transition-state theory on r²SCAN+rVV10 predicts that the reaction C8H11O2Si* + H2 → C8H12O2Si + H* at a full inhibitor layer of trimethoxy(phenyl)silane (bound by SiPh(OMe)3 + H* → SiC8H11O2* + CH4O; 2.1 per nm²) on OH-terminated amorphous SiO2 (4.1 OH nm⁻²) (1.45 nm² cell, gas at 10 Pa) (remark: this method missed its lab check on layers' densities and losses; one patch of a glass that a learned potential made; the slab has a lower form) has a log10 of the net rate per site in s⁻¹ at 150 °C, ignoring competing reactions of -28.6, a log10 of the net rate per site in s⁻¹ at 250 °C, ignoring competing reactions of -22.7, a log10 of the net rate per site in s⁻¹ at 350 °C, ignoring competing reactions of -18.7 and a log10 of the net rate per site in s⁻¹ at 450 °C, ignoring competing reactions of -15.8.

transition-state theory on optB88-vdW//r²SCAN+rVV10 gives the reaction MoF6 → MoF5* + F* at a full inhibitor layer of aniline (bound by aniline → C6H6N* + ½ H2; 4.5 per nm²) on bare TiN(100) surface (1.78 nm² cell, gas at 10 Pa) (remark: not checked against measurements; from a constrained structure, not a true saddle; the adsorbed precursor is ionized, so this holds only at about one per cell; the rate leaves out the wait in a deeper state, so may be far too fast; the top may be a constrained point on the way into the layer; with estimated vibrations) a log10 of the net rate per site in s⁻¹ at 250 °C, ignoring competing reactions of -4.6, a log10 of the net rate per site in s⁻¹ at 400 °C, ignoring competing reactions of -3.4 and a log10 of the net rate per site in s⁻¹ at 550 °C, ignoring competing reactions of -2.8.

transition-state theory on r²SCAN+rVV10 predicts that the reaction SiMe2(C2H4CF3)(NMe2) → SiMe2(C2H4CF3)* + NMe2* (SiMe2(C2H4CF3)(NMe2) = (dimethylamino)dimethyl(3,3,3-trifluoropropyl)silane) on bare (110) face of tungsten (1.13 nm² cell, gas at 10 Pa) (remark: this method missed its lab check on sticking probabilities; a lower path may exist; crowded by its periodic images; the product can fall back, so it assumes a further step that takes 1 s; with estimated vibrations) has a log10 of the net rate per site in s⁻¹ at 150 °C, ignoring competing reactions of 4.2, a log10 of the net rate per site in s⁻¹ at 250 °C, ignoring competing reactions of 4.2, a log10 of the net rate per site in s⁻¹ at 350 °C, ignoring competing reactions of 3.5 and a log10 of the net rate per site in s⁻¹ at 450 °C, ignoring competing reactions of 0.9.

transition-state theory on HSE06-D3(BJ)//r²SCAN+rVV10 gives the reaction O-H* + Hf(NMe2)4 → O-Hf(NMe2)3* + HNMe2 (Hf(NMe2)4 = tetrakis(dimethylamido)hafnium) at a full inhibitor layer of 1,3-dimethylimidazol-2-ylidene (bound by IMe + H* → C5H9N2*; 0.8 per nm²) on OH-terminated amorphous HfO2 (6.7 OH nm⁻²) (1.19 nm² cell, gas at 10 Pa) (remark: not checked against measurements; crowded by its periodic images; one patch of a glass that a learned potential made; with estimated vibrations) a log10 of the net rate per site in s⁻¹ at 150 °C, ignoring competing reactions of 4.1, a log10 of the net rate per site in s⁻¹ at 250 °C, ignoring competing reactions of 4.1 and a log10 of the net rate per site in s⁻¹ at 350 °C, ignoring competing reactions of 4.0.